First-principles data

Formula, Case, Theory, Remark, Binding energy (positive if bound) relative to interstitial H 5.0 Å into the Al0.25Ga0.75N (Fermi level at the VBM of Al0.25Ga0.75N) [eV], Binding energy (positive if bound) relative to interstitial H 5.0 Å into the Al0.25Ga0.75N (Fermi level at mid-gap of Al0.25Ga0.75N) [eV], Binding energy (positive if bound) relative to interstitial H 5.0 Å into the Al0.25Ga0.75N (Fermi level at the CBM of Al0.25Ga0.75N) [eV]
complex of added H and an N dangling bond (back bonds to two Ga and one Al) in the vicinity of the Al2O3–Al0.25Ga0.75N(0001) interface, "1.3 Å deep in Al0.25Ga0.75N, interface 2, N-face (000-1) Al0.25Ga0.75N/Al2O3", HSE06 hybrid DFT, one site in one model; a lower structure may be missing; not checked against measurements, 1.77, 3.33, 1.69